Simulation summary

According to HSE06//r2SCAN+rVV10, the reaction OH(surface) + 1/2 Cl2(g) → Cl(surface) + 1/2 O2(g) + 1/2 H2(g) on rearranged configuration of the OH-covered amorphous Al₂O₃ surface after exchange of 3.6 OH groups per nm² for Cl (surface area of 1.11 nm² per cell) (remark: not checked against measurements; a rebuilt layer, which a real surface needn't reach; one patch of a glass that a learned potential made) has a cumulative average reaction energy up to this coverage, starting from zero of 1.42 eV.

According to HSE06//r2SCAN+rVV10, the reaction HF(g) → HF(surface, split or whole) on (0001) surface of α-quartz SiO₂ with 9.7 F per nm², then 0.7 HF per nm² adsorbed (surface area of 1.44 nm² per cell) (remark: not checked against measurements; a rebuilt layer, which a real surface needn't reach) has a cumulative average reaction energy up to this coverage, starting from zero of -0.35 eV.